Sn3Ti5 in P6_3/mcm was studied in r2SCAN+rVV10, where its ratio of the second-greatest to the greatest of the three principal plasma energies equals 0.65, its share of sunlight that a flat surface absorbs equals 46 %, its transmittance of daylight through a film 10 nm thick equals 30 %, its plasmonic quality −ε1/ε2 at 633 nm equals 0.12, its reflectance at 633 nm equals 54 % and its contrast of the reflectance between polarisations at 633 nm equals 10 points.
Within strained cells' stresses (r2SCAN+rVV10), AlBi2Se4Br in C2/m is found to have a longitudinal modulus, as AMSET was given it of 62 GPa.
Within r2SCAN, AlB2-type zirconium boride is found to have a resistivity at 300 K of a square wire 8 nm wide in r2SCAN, with any correction for spin-orbit coupling of 29.1 μΩ cm, a Drude lifetime of the electrons at 300 K in r2SCAN, with any correction for spin-orbit coupling of 46.1 fs, a phonon-limited resistivity at 77 K by Ziman's formula in r2SCAN, with any correction for spin-orbit coupling of 0.25 μΩ cm, a plasma energy in r2SCAN, with any correction for spin-orbit coupling of 4.54 eV, a rise of the phonon-limited resistivity with temperature at 300 K in r2SCAN, with any correction for spin-orbit coupling of 0.518 % per K and a ratio of the highest to the lowest resistivity by direction in r2SCAN, with any correction for spin-orbit coupling of 1.23.
Within linear response in r2SCAN, Pt2NiNdSi in P4mm is found to have an electron-phonon coupling λ of 0.34.